| formula | system | theory | remark | Pd 3d5/2 core-level binding energy relative to EF (calibrated against one experimental peak) [eV] | Pd 3d5/2 BE shift from the substrate signal [eV] | initial-state Pd 3d5/2 chemical shift referenced to the substrate signal [eV] | core-hole screening contribution to the Pd 3d5/2 BE shift relative to the substrate signal [eV] |
|---|---|---|---|---|---|---|---|
| bare Pd(111) slab | surface Pd atom (bonded to 2 H and 9 Pd; 0.1 Å above the adsorbate-free surface's top heavy atom) beside reacted H2 (split into 2 × H (on Pd)), coverage 0.95 per nm² | r2SCAN ΔSCF on r2SCAN+rVV10 geometries | other products may be lower | 335.28 | 0.19 | -0.17 | 0.36 |